First-principles data

Ag3Cu3Sn2 in Pm was studied in SevenNet-0 (machine-learned potential), where its lowest zone-center optical phonon frequency (negative if imaginary) equals 45.07 cm^-1.
Within MACE-MPA-0 (machine-learned potential), Hf2TiNbSi4 in Pmmm, orthorhombic is found to have a lowest zone-center optical phonon frequency (negative if imaginary) of -110.1 cm^-1.